Calculated properties

PBEsol ΔSCF on r2SCAN geometries predicts that fluorine substituting for oxygen neighboring a hafnium-site vacancy in hafnon (HfO₄Si) (charge -1, atom: O with 1 O at 1.49 Å and 1 Si at 1.70 Å, 1.9 Å from the defect) (remark: such values missed their lab check; less sure, as charge may have moved towards the hole) has a binding-energy shift of the O 1s photoemission peak from its position in the defect-free material of 1.39 eV.

PBEsol ΔSCF on HSE06 geometries predicts that an O atom (bonded to 2 Si at 1.61 to 1.62 Å with an angle of 163°; 2.7 Å from the defect's centre; 0.6 Å into the amorphous Si4O5N2 from the interface) at a regular Si-Si bond with added O (charge 0; 0.9 Å into the Si from the interface) in a stack of Si(001)–Si₄O₅N₂ interface (remark: atoms' shifts narrowly missed their lab check; one small model of the interface) has an O 1s core-level shift with respect to the mean binding energy in the interior of a-Si₄O₅N₂ without the defect of -0.72 eV, an O 1s ΔBE (initial-state part, ref. mean BE inside a-Si₄O₅N₂ without the defect) of -0.07 eV and a core-hole relaxation contribution to the O 1s chemical shift vs. the defect-free a-Si₄O₅N₂ interior average of -0.65 eV.

PBEsol ΔSCF on r2SCAN geometries gives bismuth substituting for yttrium in cubic O₃Y₂ in Ia3̄ (charge 0, on the Y site with 6 O at 2.28 Å, atom: O with 3 Y at 2.24 to 2.34 Å and 1 Bi at 2.37 Å, 2.4 Å from the defect) (remark: such values missed their lab check) a binding-energy shift of the O 1s photoemission peak from its position in the defect-free material of -0.04 eV.

r2SCAN ΔSCF on r2SCAN+rVV10 geometries predicts that an O atom (in CO; bonded to C, and to 3 Ta of the surface) of reacted CO2 (split into CO (on Ta) and O (on Ta)) on bare Ta(110) (coverage 0.81 per nm²) (remark: not checked against measurements; other products may be lower) has a BE(O 1s) + Φ(adsorbate-free surface) − BE(O 1s, O bonded to C in CO₂ gas) of -4.22 eV, an O 1s BE shift, initial-state part (adsorbate-free surface WF added, reference: O bonded to C in gas-phase CO₂) of 0.76 eV and an electronic relaxation part of the work-function-corrected oxygen 1s XPS shift vs. O attached to C in CO₂ vapour (Φ of the adsorbate-free surface added) of -4.98 eV.

r2SCAN ΔSCF on HSE06 geometries gives an O atom (bonded to 1 H at 0.96 Å and 2 Al at 1.89 to 1.99 Å; bonded to the added H; 2.6 Å into the amorphous Al2O3 from the interface) at interstitial H (charge +1; 1.9 Å into the amorphous Al2O3 from the interface) in a stack of amorphous HfO2 on amorphous Al2O3 (remark: atoms' shifts narrowly missed their lab check; one small model of the interface) an O 1s core-level shift with respect to the mean binding energy in the interior of a-Al₂O₃ without the defect of 2.47 eV.

HSE06 ΔSCF on r2SCAN geometries gives an O atom (neighbours Ga at 1.82 Å (which has 4 O), Zn at 1.91 Å (5 O), Zn at 1.91 Å (4 O); 3.08 Å from the defect) at an O vacancy holding two H (charge 0; as two H on metals; the missing O was bonded to 1 Ga and 3 Zn; nearest metals Zn at 2.0 Å, Ga at 2.2 Å, Zn at 2.3 Å, Zn at 2.3 Å and Ga at 3.3 Å) in amorphous Ga-Zn-O with Ga:Zn = 1:2 (remark: not checked against measurements; a learned potential made the glass) an O 1s BE shift vs. mean O BE of the defect-free film of -0.26 eV.

r2SCAN ΔSCF on r2SCAN+rVV10 geometries gives an O atom (in OH; bonded to H, and to 3 Cu of the surface) of reacted HNO3 (split into NO2 (on Cu) and OH (on Cu)) on bare (111)-oriented copper surface (adsorbate coverage of 1.14 per nm²) (remark: not checked against measurements; other products may be lower) an O 1s BE shift (adsorbate-free surface WF added, ref. O bound to H and N in HNO₃ gas) of -5.29 eV, an initial-state part of the O 1s shift (relative to O bonded to H and N in gaseous HNO3, after adding the adsorbate-free surface's work function) of -1.75 eV and a final-state (screening) part of the O 1s shift (relative to O bonded to H and N in gaseous HNO3, after adding the adsorbate-free surface's work function) of -3.54 eV.

PBEsol ΔSCF on HSE06 geometries gives an O atom (bonded to 1 Si at 1.57 Å and 1 Hf at 2.10 Å with an angle of 139°; 2.6 Å from the defect's centre; 1.8 Å into the amorphous SiO2 from the SiO2/HfO2 interface nearest the channel's lower face) at interstitial H (charge -1; 2.0 Å into the amorphous SiO2 from the Si0.75Ge0.25/SiO2 interface at the channel's lower face) in a stack of HfO₂/SiO₂ dielectric stack on the (001) surface of Si₀.₇₅Ge₀.₂₅ constrained in plane to the Si lattice constant (remark: atoms' shifts narrowly missed their lab check; one small model of the interface; the alloy is an ordered stand-in; atoms move off their sites) an EB(O 1s, with defect) − EB(O 1s, same atom without defect) of -2.23 eV, an initial-state O 1s binding energy shift relative to the same atom in the defect-free structure of -2.00 eV and an O 1s ΔBE, final-state part (with defect minus without, same atom) of -0.23 eV.

LAK ΔSCF on r2SCAN geometries gives an O atom (of a hydroxyl; neighbours Ga at 2.18 Å (which has 5 O), In at 2.21 Å (6 O), In at 2.45 Å (4 O); H at 0.971 Å; 0.97 Å from the defect) at interstitial H (charge -1; as a hydroxyl; nearest metals Ga at 2.5 Å, In at 2.7 Å, Ga at 2.9 Å, In at 2.9 Å and Ga at 3.1 Å) in amorphous In-Ga-Zn oxide (In:Ga:Zn = 2:3:1) (remark: a learned potential made the glass; metals trap two of the electrons, and in HSE06 such forms are almost never as stable as charge +1; without the cell's charged background, about 0.2 eV higher per unit of positive charge) an O 1s BE shift vs. mean O BE of the defect-free film of 0.86 eV.

HSE06 ΔSCF on r2SCAN+rVV10 geometries predicts that an O atom (in C12H28HfO4; bonded to C and Hf; O-C 1.41 Å, O-Hf 1.93 Å; one of 2 alike) of reacted Hf(OiPr)4 (split into C9H21HfO3 (on O) and C3H7O (on Si)) on amorphous SiO₂ with 4.1 OH groups/nm² (adsorbate coverage of 0.34 per nm²) (remark: not checked against measurements; one small patch, and a learned potential made the glass; the surface is metastable, as it has a lower form; other products may be lower) has a core-level O 1s binding-energy shift (relative to O bonded to C and Hf in gaseous Hf(OiPr)4) of -0.14 eV.

PBEsol ΔSCF on r2SCAN+rVV10 geometries predicts that an O atom (in C6H5CoO; bonded to C, and to 3 Ti of the surface) of the adsorbed product of the step CoCp(CO)2 → Co(C5H5)(CO)* + CO* on bare Ti(0001) (coverage 0.84 per nm²) (remark: not checked against measurements; the product may have lower forms) has an EB(O 1s) plus adsorbate-free surface work function, minus EB of O bonded to C in gaseous CoCp(CO)2 of -2.25 eV.

LAK ΔSCF on r2SCAN geometries gives an O atom (neighbours Ga at 1.89 Å (which has 4 O), In at 2.09 Å (6 O), In at 2.25 Å (6 O); 2.84 Å from the defect) at an O vacancy holding one H (charge -1; as H on metal; the missing O was bonded to 3 In and 1 Zn; nearest metals In at 1.8 Å, In at 2.2 Å, Zn at 2.2 Å, In at 2.3 Å and Zn at 3.7 Å) in non-crystalline In–Ga–Zn oxide with [In]:[Ga]:[Zn] = 2:1:2 (remark: not checked against measurements; a learned potential made the glass; it may ionize in a larger cell; metals trap two of the electrons, and in HSE06 such forms are almost never as stable as charge +1; without the cell's charged background, about 0.2 eV higher per unit of positive charge) an O 1s BE shift vs. mean O BE of the defect-free film of -0.46 eV.

LAK ΔSCF on r2SCAN geometries predicts that an O atom (neighbours Ga at 1.85 Å (which has 4 O), Ga at 1.92 Å (5 O), Ga at 1.95 Å (4 O); 3.72 Å from the defect) at interstitial H (charge -1; as H on metal; nearest metals In at 1.9 Å, Ga at 1.9 Å, Zn at 2.6 Å, Ga at 2.8 Å and Zn at 3.1 Å) in non-crystalline In–Ga–Zn oxide with [In]:[Ga]:[Zn] = 1:4:1 (remark: not checked against measurements; a learned potential made the glass; usually not the lowest form at this charge; includes a lasting rearrangement of the glass; without the cell's charged background, about 0.2 eV higher per unit of positive charge) has an O 1s BE shift vs. mean O BE of the defect-free film of -0.15 eV.

r2SCAN ΔSCF on HSE06 geometries predicts that an O atom (bonded to 1 H at 0.98 Å, 1 Si at 1.64 Å and 1 Hf at 2.30 Å; bonded to the added H; 0.7 Å into the amorphous SiO2 from the interface) at an O vacancy with added H (charge +3; 1.4 Å into the amorphous SiO2 from the interface) in a stack of o-Hf₀.₅Zr₀.₅O₂(100) on a-SiO₂ (remark: atoms' shifts narrowly missed their lab check; one small model of the interface; the alloy is an ordered stand-in; includes a wider rearrangement of the stack; atoms move off their sites; the passivant doesn't stay bonded at the defect) has an EB(O 1s, with defect) − EB(O 1s, same atom without defect) of 3.48 eV.

HSE06 ΔSCF on r2SCAN+rVV10 geometries gives an O atom (in CHO2; bonded to C, and to La of the surface; accepting an H bond from O) of the adsorbed product of the step OH* + HCOOH → O2CH* + H2O on hydroxylated hexagonal La₂O₃(0001) surface at a coverage of 10.0 OH nm⁻² (adsorbate coverage of 0.83 per nm²) (remark: not checked against measurements; one of several forms of this termination; the surface is metastable, as it has a lower form; the product may have lower forms; a little less sure, as it converged slowly) an O 1s BE shift (reference: O attached to C in HCOOH vapor) of -2.98 eV.

LAK ΔSCF on r2SCAN geometries predicts that an O atom (neighbours Ga at 1.91 Å (which has 4 O), Zn at 1.92 Å (3 O), Zn at 2.07 Å (4 O), Zn at 2.39 Å (5 O); 2.42 Å from the defect) at an O vacancy holding one H (charge +1; as H on metal; the missing O was bonded to 1 Ga and 3 Zn; nearest metals Ga at 1.7 Å, Zn at 2.0 Å, Zn at 2.1 Å, Zn at 2.6 Å and Zn at 3.4 Å) in non-crystalline In–Ga–Zn oxide with [In]:[Ga]:[Zn] = 1:3:6 (remark: not checked against measurements; a learned potential made the glass; without the cell's charged background, about 0.2 eV higher per unit of positive charge) has an O 1s BE shift vs. mean O BE of the defect-free film of 0.09 eV.